Calculated properties

compound & case & method & remark & N$_{contacts}$/A for Sc(film)–Mo(electrode) [per nm²] & d$_{min}$(Sc_film–Mo_electrode) [Å] & mean separation of film Sc and electrode Mo atoms in contact across the interface [Å] \\
\hline
short-circuited metal-insulator-metal stack (metal: Mo(110), insulator: wurtzite Al$_{0.67}$Sc$_{0.33}$N(0001)) & 8 cation planes thick, ordered alloy with zigzag chains of the rarer cation, bcc Mo strained to fit the film, abrupt single-domain model, with Al in place of the metal of the electrode's first plane at its top interface, polarized away from the top interface, at the interface that the polarization points toward & r2SCAN+rVV10 & not checked against measurements; an electrode reconstructed & 18.1 & 2.78 & 3.49 \\